r2SCAN+rVV10 in VASP run on HNMe2 adsorbed on fluorinated MgO(111), with 13.1 bridging F per nm², 1.09 intact molecules per nm² (remark: not checked against measurements) finished: binding energy to the surface (negative if bound) = -0.33 eV
HSE06-D3//r2SCAN+rVV10 run on bare Si(111)-(2×2) with adatoms and rest atoms, with adsorbed MoO₂Cl₂, 0.65 intact molecules per nm² (remark: the same calculation in r2SCAN+rVV10 missed its lab check; not fully relaxed; at best metastable, as a reacted form is lower in r2SCAN+rVV10) finished: binding energy to the surface (negative if bound) = -3.57 eV
RPBE//rev-vdW-DF2 run on SiH3N(CH3)2 adsorbed on Si-terminated Mo3Si(110) precovered with 7.4 Br per nm², 1.35 nm² cell (remark: the same calculation in rev-vdW-DF2 missed its lab check on clean surfaces) finished: ΔE_ads (negative for stable adsorption) = 0.17 eV
rev-vdW-DF2 run on HCl adsorbate on the Si-terminated (011) surface of PtSi (axis setting b < a < c) precovered with 7.6 Pt atoms per nm², in-plane cell area 1.58 nm² (remark: this method missed its lab check on clean surfaces; an adsorbed state may be short-lived; the layer has a lower arrangement that the search missed) finished: ΔE_ads (negative for stable adsorption) = -0.36 eV
r2SCAN+rVV10//rev-vdW-DF2 run on CoH(PF₃)₄* on CoSi₂(111) (Si-terminated) with 5.4 Cl per nm² pre-adsorbed, in-plane cell area 1.49 nm² (remark: the same calculation in rev-vdW-DF2 missed its lab check on clean surfaces) finished: ΔE_ads (negative for stable adsorption) = -0.85 eV, change in E_ads with respect to the pristine surface (positive = less strongly bound) = -0.24 eV
rev-vdW-DF2 run on AlCl on Al/Cu-terminated θ-CuAl₂(101) (remark: this method missed its lab check) finished: ΔE_ads (negative for stable adsorption) = -1.90 eV, formation energy (reference species: Al(s), HCl(g), H₂(g)) = -1.51 eV
optB88-vdW//rev-vdW-DF2 run on Ti(N(CH3)2)2Cl2 adsorbed on Al-terminated Al3Ti(110) precovered with 8.6 C per nm², in-plane cell area 1.4 nm² (remark: the same calculation in rev-vdW-DF2 missed its lab check on clean surfaces; the surface itself rearranges; the layer rearranges into a lower form than its reference; it may split as it lands; the layer has a lower arrangement that the search missed; may include a further rebuilding of the surface) finished: ΔE_ads (negative for stable adsorption) = -3.72 eV, change in E_ads with respect to the pristine surface (positive = less strongly bound) = -1.48 eV
ωB97M-V//r2SCAN+rVV10 run on WCl₅/Si₀.₅Ge₀.₅(100) adsorption system, clean p(2×2) substrate with buckled dimers, 0.82 intact molecules per nm² (remark: the same calculation in r2SCAN+rVV10 missed its lab check; distant slab atoms move, so it may depend on the cell's size; one random arrangement of the alloy; at best metastable, as a reacted form is lower in r2SCAN+rVV10) finished: binding energy to the surface (negative if bound) = -2.94 eV
vdW-DF2 run on CpCo(CO)2/Ta(110) (bare surface), 0.81 intact molecules per nm² (remark: the same calculation in r2SCAN+rVV10 missed its lab check) finished: binding energy to the surface (negative if bound) = -3.87 eV
RPBE//rev-vdW-DF2 run on CH₃CH(CH₃)OH adsorbate on Ru(0001) predosed with 0.6 p-cymene per square nanometre, 1.59 nm² cell, cymene: p-cymene (remark: the same calculation in rev-vdW-DF2 missed its lab check on clean surfaces) finished: ΔE_ads (negative for stable adsorption) = 0.11 eV
optB88-vdW//rev-vdW-DF2 run on CH₂CNH* on Al/Cu-terminated η2-CuAl(001), Miller indices in the b < c < a setting (remark: the same calculation in rev-vdW-DF2 missed its lab check) finished: ΔE_ads (negative for stable adsorption) = -2.93 eV, E_f [CH₄(g)/NH₃(g)/H₂(g) reference] = 1.31 eV
optB88-vdW//rev-vdW-DF2 run on adsorbed CH₄ on Al-terminated NiAl(100) (remark: the same calculation in rev-vdW-DF2 missed its lab check) finished: ΔE_ads (negative for stable adsorption) = -0.13 eV
ωB97M-V//r2SCAN+rVV10 run on SiMe2(NMe2)2 adsorbed on bare β-Si3N4(0001), 0.67 intact molecules per nm² (remark: not checked against measurements; the surface is metastable, as it has a lower form; at best metastable, as a reacted form is lower in r2SCAN+rVV10) finished: binding energy to the surface (negative if bound) = -3.79 eV
optB88-vdW//rev-vdW-DF2 run on TiCl₄ on H-covered, Si-terminated TiSi₂(111) (C54 phase, H coverage 17.6 nm⁻²), in-plane cell area 1.36 nm² (remark: the same calculation in rev-vdW-DF2 missed its lab check on clean surfaces; the surface itself rearranges; the layer has a lower arrangement that the search missed; the search may have missed a lower arrangement of the layer; may include a further rebuilding of the surface) finished: ΔE_ads (negative for stable adsorption) = -0.56 eV
rev-vdW-DF2//r2SCAN+rVV10 run on SiH₂I₂ on chlorinated rutile TiO₂(110) (2.6 terminal Cl and 2.6 bridging Cl per nm²), 0.87 intact molecules per nm² (remark: not checked against measurements; depends on the slab's thickness) finished: binding energy to the surface (negative if bound) = -0.69 eV
optB88-vdW//rev-vdW-DF2 run on HCN adsorbed on the Ir(100) surface (remark: the same calculation in rev-vdW-DF2 missed its lab check) finished: ΔE_ads (negative for stable adsorption) = -2.14 eV, E_f [CH₄(g)/NH₃(g)/H₂(g) reference] = 0.96 eV
RPBE//rev-vdW-DF2 run on CH₂CHCH₂-precovered Mo(321) (2.7 CH₂CHCH₂ per nm²) with adsorbed HCOOH, in-plane cell area 1.11 nm² (remark: the same calculation in rev-vdW-DF2 missed its lab check on clean surfaces) finished: ΔE_ads (negative for stable adsorption) = -0.40 eV, change in E_ads with respect to the pristine surface (positive = less strongly bound) = 0.67 eV
rev-vdW-DF2//r2SCAN+rVV10 run on pyridine adsorbed on AlN(10-10), with one OH on each top Al and one H on each top N, 1.08 intact molecules per nm² (remark: not checked against measurements; the surface is metastable, as it has a lower form) finished: binding energy to the surface (negative if bound) = -0.55 eV
RPBE-D3//r2SCAN+rVV10 run on TaCl₅ on OH/H-terminated Ge(100)-(2×1), one of each per dimer, with the OH groups all on one side of the dimer row, 0.78 intact molecules per nm² (remark: not checked against measurements; a bond of the surface opens) finished: binding energy to the surface (negative if bound) = -1.61 eV
ωB97M-V//r2SCAN+rVV10 run on N2O adsorbed on GaN(0001), with OH on three in four of the top Ga atoms and H2O on the rest, coverage 0.95 per nm², intact (remark: not checked against measurements; the slab has an unscreened polarization field; the surface is metastable, as it has a lower form) finished: binding energy to the surface (negative if bound) = -0.25 eV
r2SCAN+rVV10//rev-vdW-DF2 run on adsorbed WO₂Cl₂ on tetragonal WSi₂(112) (Si termination, Si precoverage 14.5 nm⁻²), in-plane cell area 1.24 nm² (remark: the same calculation in rev-vdW-DF2 missed its lab check on clean surfaces; the surface itself rearranges; the search may have missed a lower arrangement of the layer) finished: ΔE_ads (negative for stable adsorption) = -2.48 eV
RPBE-D3//r2SCAN+rVV10 run on EtSH adsorbed on fluorinated monoclinic ZrO2(001), with 7.5 bridging F per nm², 0.93 intact molecules per nm² (remark: not checked against measurements) finished: binding energy to the surface (negative if bound) = -0.93 eV
r2SCAN+rVV10//rev-vdW-DF2 run on HF adsorbed on Si-terminated MnP-structured RhSi(011) (b < a < c) precovered with 10.1 F nm⁻², in-plane cell area 1.58 nm² (remark: the same calculation in rev-vdW-DF2 missed its lab check on clean surfaces; the surface itself rearranges; the layer rearranges into a lower form than its reference; the layer has a lower arrangement that the search missed; may include a further rebuilding of the surface) finished: ΔE_ads (negative for stable adsorption) = -0.51 eV, change in E_ads with respect to the pristine surface (positive = less strongly bound) = -0.16 eV
r2SCAN+rVV10 run on CoCp2 adsorbed on bare Cu2O(111), coverage 0.81 per nm², intact (remark: not checked against measurements; partly dissociated, with a bond stretched by over 18%; a dense layer's value rather than a lone molecule's; the surface is metastable, as it has a lower form) finished: binding energy to the surface (negative if bound) = -1.66 eV